Calculated properties

Task: estimate the r²SCAN+rVV10 result for PbRb₂Se₄Th (P2/m, No. 10) (at 300 kelvin).
Answer: intragrain lattice thermal conductivity along a for a grain size of 100 nm 1.1 W/m-K, lattice thermal conductivity along the b axis within a single 100 nm grain 1.3 W/m-K and lattice thermal conductivity κ_L of an individual 100 nm crystallite along the c axis 0.81 W/m-K

Task: estimate the r2SCAN result for AsAuO₃ (C2/m, No. 12) (at 600 kelvin).
Answer: intragrain lattice thermal conductivity along a for a grain size of 100 nm 5.7 W/m-K, lattice thermal conductivity along the b axis within a single 100 nm grain 5.0 W/m-K and lattice thermal conductivity κ_L of an individual 100 nm crystallite along the c axis 5.2 W/m-K

Task: estimate the r2SCAN result for LaO₄Ta (C2/c, No. 15) (at 300 kelvin).
Answer: intragrain lattice thermal conductivity along a for a grain size of 100 nm 3.2 W/m-K, lattice thermal conductivity along the b axis within a single 100 nm grain 2.4 W/m-K and lattice thermal conductivity κ_L of an individual 100 nm crystallite along the c axis 3.4 W/m-K

Task: estimate the r²SCAN+rVV10 result for AlCuIn₄Se₈ (P4̄2m, No. 111) (at 300 kelvin).
Answer: intragrain lattice thermal conductivity along a for a grain size of 100 nm 2.0 W/m-K, lattice thermal conductivity along the b axis within a single 100 nm grain 2.0 W/m-K and lattice thermal conductivity κ_L of an individual 100 nm crystallite along the c axis 1.4 W/m-K